Simulation summary

At the transition-state theory on RPBE//r2SCAN+rVV10 level, the reaction O-H* + O-Fe(C5H5)* → (O)2Fe* + CpH (later ligand exchange; following O-H* + FeCp2 → O-Fe(C5H5)* + CpH; the grafted Fe is bonded to one O and one OH of the surface) on a-SiO2 surface, OH coverage 4.1 nm⁻² (1.45 nm² simulation cell) (remark: r2SCAN+rVV10 missed its lab check on barriers; a spin crossing wasn't calculated; a structure isn't fully relaxed; may be largely strain; one patch of a glass that a learned potential made; the path was followed in a higher electronic state) shows a log10 of the rate constant of crossing the barrier in s⁻¹ (100 °C) of -7.7, a log10 of the rate constant of crossing the barrier in s⁻¹ (200 °C) of -3.5, a log10 of the rate constant of crossing the barrier in s⁻¹ (300 °C) of -0.8 and a log10 of the rate constant of crossing the barrier in s⁻¹ (400 °C) of 1.1.